Computed values

When TlSe-type InGaTe₂ in I4/mcm, tetragonal (ε_biax = +1% in the (110) plane) is calculated with PBEsol, the energy relative to the unstrained cell is 1.173 meV/atom and the mean in-plane stress, positive in tension is 0.645 GPa.
When C₂H₃AgClN in P2₁/m, monoclinic (4.5 GPa) is calculated with DD-RSH-CAM, the calculated smallest direct gap is 5.475 eV.
We ran PET-OMAD-S (machine-learned potential) on Heusler YPd₂Sn (10 GPa) and found that its lowest optical phonon at the zone centre (negative if imaginary) is 95.06 cm⁻¹.
When CaGa₂Si₂ in P3̄m1, trigonal (cell parameters taken from LaGa₂Si₂) is calculated with HSE06, the calculated band gap is 0.0 eV.
We ran HSEsol on CaMn₂P₂ in P3̄m1, trigonal (remark: doubtful: it relaxed to a cell whose proportions differ from the given one's by over 8%) and found that its calculated band gap is 0.0 eV.
We ran mTASK on Mg2Al2S3Te2 in P-3m1 (-0.8% biaxial strain in the (0001) plane) and found that its calculated smallest direct gap is 4.540 eV.
We ran r2SCAN-L on Cu3Au-type Ni₃In and found that its density of states within about 0.2 eV of the Fermi level is 0.818 states/eV per atom, its mean Fermi velocity is 2.690 10⁵ m/s, its spin polarisation near the Fermi level is -62.50 % and its largest spin moment on one atom is 0.294 μB.
We ran MACE-MPA-0 (machine-learned potential) on NiAu2Cu in Pmmm and found that its shear modulus (Hill average) is 39.50 GPa, its Young's modulus (Hill average) is 108.5 GPa, its Poisson's ratio (Hill average) is 0.373, its longitudinal speed of sound in a polycrystal is 3.671 km/s, its transverse speed of sound in a polycrystal is 1.649 km/s and its elastic Debye temperature is 225.8 K.
We ran MACE-MPA-0 (machine-learned potential) on Na₂CdSTe in P3m1, trigonal (under +2.25% shear between [11̄00] and [0001]) and found that its lowest optical phonon at the zone centre (negative if imaginary) is 66.11 cm⁻¹.
When Sn3As2Se3S3 in P1 is calculated with HSE06, the volume is 27 Å³ per atom.
When EuOH in R3̄m, rhombohedral (ε_biax = -4.5% in the (0001) plane) is calculated with r2SCAN (remark: without LO-TO splitting), the top optical phonon is 978 cm⁻¹.
When Cr₄N in Cmmm, orthorhombic is calculated with MACE-MPA-0 (machine-learned potential), the volume is 10 Å³ per atom.
We ran PBEsol on ZrNiCu in I4mm and found that its elastic Debye temperature is 353.1 K.
We ran TPSS on ZrAgAl in P-6m2 and found that its density of states within about 0.2 eV of the Fermi level is 0.681 states/eV per atom and its mean Fermi velocity is 3.651 10⁵ m/s.
We ran HSEsol on KTaO₃ in Pm3̄m, cubic (under +1.2% shear between [001] and [110]) and found that its lowest optical phonon at the zone centre (negative if imaginary) is 74.07 cm⁻¹.
When Ti₃Cu in Fm3̄m, cubic (cell parameters taken from Ti₃Ir) is calculated with LDA, the net moment is 0.0 μB per atom.
When CoSi in P21/c is calculated with r2SCAN+SOC, the density of states within about 0.2 eV of the Fermi level is 0.141 states/eV per atom.
When CaAl₂Te₄ in I422, tetragonal is calculated with rev-vdW-DF2, the mean electron mass is 0.28 electron masses.
When Mg₆NPSb₂ in Fm3̄m, cubic is calculated with GAM, the shear modulus (Hill average) is 39.12 GPa, the Young's modulus (Hill average) is 95.80 GPa, the elastic constant C11 is 114.5 GPa, the elastic constant C12 is 29.70 GPa and the elastic constant C44 is 37.09 GPa.
When Cs₂TaOF₅ in I4mm, tetragonal is calculated with PBEsol, the bulk modulus is 14 GPa.
When GaAl₅N₅P in P3m1, trigonal (ε_biax = +1% in the (0001) plane) is calculated with HSE06, the density of states within about 0.4 eV of the Fermi level is 0.048 states/eV per atom.
When Ba2TlVO6 in I4/m is calculated with r2SCAN (remark: doubtful), the energy of formation is -2.4 eV per atom.
We ran PET-OMat-S (machine-learned potential) on InGa₃As₄ in Pmm2, orthorhombic and found that its energy of formation is -0.3 eV per atom.
We ran PET-OMat-S (machine-learned potential) on Ti₄Rh₃Au₅ in C2/m, monoclinic and found that its transverse speed of sound in a polycrystal is 2.027 km/s and its elastic Debye temperature is 268.6 K.